Crystal; Symmetry; Case; Method; Remark; Result
bare CoSi2(111), ending in a Si-Co-Si trilayer; -; "Cl atom (in Cl3Hf; bonded to Hf) of reacted HfCl4 (split into Cl3Hf (on Co and Si) and Cl (on Co and Si)), coverage 0.91 per nm²"; r2SCAN ΔSCF on r2SCAN+rVV10 geometries; "not checked against measurements; other products may be lower"; "Cl 2p3/2 core-electron binding energy shift (ΔCEBE) relative to Cl bound to Hf in an isolated HfCl4 molecule once the adsorbate-free substrate's work function is added -2.59 eV; Cl 2p3/2 initial-state shift vs. Hf-bound Cl in HfCl4(g), adsorbate-free surface work function added -0.43 eV; final-state term of ΔBE(Cl 2p3/2) vs. Cl bonded to Hf in gas-phase HfCl4, after adding the work function Φ of the adsorbate-free surface -2.16 eV"
(321) twin boundary in θ-CuAl2; -; -; GGA-PBEsol; not checked against measurements; work of separation (W_sep) 2.44 J/m²
Zr_N in free-standing monolayer β-ZrNCl; -; -; r2SCAN+rVV10; "depends on the cell's size; the carrier is lower when delocalised; the same atoms are lower as another defect; such values missed their lab check"; "(0/1−) defect level above the top of the valence band 2.96 eV; (0/1−) defect level below the bottom of the conduction band -0.77 eV; ε(0/-1) − E_vac -3.99 eV"
4H-SiC; P63mc; In on C's site, 4H polytype, hexagonal (h) C site, charge +1, 2 unpaired electrons, no free-carrier scattering, 1e20 defects/cm³; PBEsol (partly with r2SCAN force constants) + T-matrix and Boltzmann transport; "the same calculation in r2SCAN missed its lab check on dopants that give free carriers; leaves out scattering by the defect's spin or reorientation; from a small supercell, whose images affect the defect strongly; sensitive to a small gap between the defect's levels"; "average inverse relaxation time for phonon-defect scattering at 2 THz (mass term only) 1.5 ns⁻¹; average inverse relaxation time for phonon-defect scattering at 3 THz (mass term only) 12 ns⁻¹; average inverse relaxation time for phonon-defect scattering at 4 THz (mass term only) 95 ns⁻¹; average inverse relaxation time for phonon-defect scattering at 6 THz (mass term only) 230 ns⁻¹; average inverse relaxation time for phonon-defect scattering at 8 THz (mass term only) 71 ns⁻¹; average inverse relaxation time for phonon-defect scattering at 12 THz (mass term only) 82 ns⁻¹"
product complex of the gas-phase reaction HfCpCl3 + SiH(OSiH3)3 → HfHCpCl2 + SiCl(OSiH3)3; -; "singlet; second reactant: a molecular model of a hydride; surface modeled: silica"; ωB97X-D3(BJ); -; "Hf–Cl separation for the bond that undergoes scission in the reaction 4.05 Å; Mayer bond order (MBO) of the Hf–Cl bond cleaved during the reaction 0.02; Si–H separation for the bond that undergoes scission in the reaction 2.43 Å; Mayer bond order (MBO) of the Si–H bond cleaved during the reaction 0.09; r_Hf–H (bond formed during the reaction) 1.84 Å; Mayer bond order of the new Hf–H bond made by the reaction 0.80"
C vacancy near the interface of SiO2 on 4H-SiC(1-100); -; on the 4H-SiC side, 5.6 Å from interface 1, site with 4 Si nearest neighbors; HSE06 hybrid DFT; "one site in one model; this method missed its lab check"; "Franck–Condon level for +1 → 0 above the valence band top of 4H-SiC 2.36 eV; E(q = 0, geometry of q = +1) − E(q = 0, relaxed geometry) 0.68 eV; Franck–Condon level for 0 → +1 above the valence band top of 4H-SiC 0.94 eV; E(q = +1, geometry of q = 0) − E(q = +1, relaxed geometry) 0.74 eV; ΔQ between the relaxed geometries of charge states +1 and 0 2.7 amu^½ Å"
bare Mo(110) slab; -; "C atom (in C2H5; bonded to 2 H and C, and to 3 Mo of the surface) of reacted GaEt3 (split into C4H10Ga (on Mo) and C2H5 (on Mo)), surface coverage 0.89 nm⁻²"; RPBE ΔSCF on r2SCAN+rVV10 geometries; "its lab check passed, but had no case like this; other products may be lower"; carbon 1s electron binding energy below the Fermi level after calibration against a single experimental peak 284.64 eV
acac detachment on Al/Ir-terminated IrAl(110) (Al(N(CH3)2)(acac) → Al(N(CH3)2) + acac, all species adsorbed); -; acac: acetylacetonate; r2SCAN+rVV10//rev-vdW-DF2; "the same calculation in rev-vdW-DF2 missed its lab check; the saddle has no imaginary mode on a rigid slab; the surface itself rearranges; a much lower path may exist; DFT didn't follow the whole path"; reaction barrier measured from the adsorbed reactant 1.77 eV
Ca-substituted Pbca HfO2 (antipolar orthorhombic), Ca/(all cations) = 3.12%, compensating O vacancy site fraction = 1.56%; -; in-plane lattice fixed to the polar phase's (111) plane at +1% biaxial strain, most stable orientation of this phase, one Hf31CaO63 special quasirandom structure; HSE06 on r2SCAN+rVV10 geometries; not checked against measurements; ΔE relative to the polar Pca2_1 film -8.3 meV per formula unit
silicon; -; H in an interstitial position next to a substitutional Ag impurity, spin-polarized, total moment 1 μB at charge state +1 and 2 μB at charge state 0; HISS; "the spin is unsure; such values missed their lab check"; "PL band width W(0 K) for electron capture by the +1 state 0.10 eV; emission bandwidth at 0 K for hole capture by a center of charge 0 0.10 eV"
amorphous SiO2 surface with an OH density of 4.1 nm⁻²; -; "RuO4 adsorbed on a full inhibitor layer of benzotriazole (bound by benzotriazole + OH* → C6H4N3* + H2O; 2.1 per nm²), less one molecule per cell,, 1.45 nm² supercell"; HSE06-D3(BJ)//r2SCAN+rVV10; "not checked against measurements; one patch of a glass that a learned potential made; the reference layer relaxed to a lower form; the slab has a lower form"; molecular E_ads, negative for exothermic adsorption -0.54 eV
the gas-phase dissociation BH2F → BH2 + F; -; -; r2SCAN-D4//ωB97X-D3(BJ); not checked against measurements; D_0 7.11 eV
gas-phase reaction CoCp(CO)2 + Si(OH)4 → Co(OSi(OH)3)(CO)2 + CpH; -; "second reactant: a molecular model of a silanol, in a model with no Si-H; surface modeled: silica"; transition-state theory with Eckart tunneling on ωB97M-V//ωB97X-D3(BJ); "not checked against measurements; needs a change of spin, so may be far slower"; "log10 of the per-collision reaction probability at 100 °C for the triplet pathway in the high-pressure limit -15.5; log10 of the per-collision reaction probability at 200 °C for the triplet pathway in the high-pressure limit -13.2; log10 of the per-collision reaction probability at 300 °C for the triplet pathway in the high-pressure limit -11.7; log10 of the per-collision reaction probability at 400 °C for the triplet pathway in the high-pressure limit -10.7"
perovskite CaTiO3 with 1 Al for Ti and 1 Ta for Ti in 8 formula units; -; lowest arrangement found, stress-free, space group P-1, pseudocubic axes a ≤ b ≤ c, single domain at 0 K and fixed strain; r2SCAN+rVV10 with PBEsol's Born charges and ε∞; "this method missed its lab check; functionals disagree over twofold along one direction; r2SCAN+rVV10 overestimates undoped CaTiO3's permittivity"; "lowest principal static dielectric constant 123; intermediate principal component of the diagonalized static dielectric tensor 167; ε_static (largest eigenvalue) 208"
aluminum; Fm-3m; substitutional P impurity; r2SCAN meta-GGA; not checked against measurements; formation energy above that of the most favorable P site 0.00 eV
reactant complex of the gas-phase reaction Al(CH3CH(CH3)O)(CH3)2 + cyclo[OSiH2OSiH2OSiH2OSiH2] → Al(OSiH2OSiH2OSiH2OSiH2OCH(CH3)2)(CH3)2; -; "singlet; second reactant: a molecular model of a siloxane ring of four Si; surface modeled: silica"; ωB97X-D3(BJ); -; "entropy relative to the separated reactants at 298 K and 1 bar -234.1 J/(mol K); Hirshfeld fragment charge (first reactant) -0.16 e"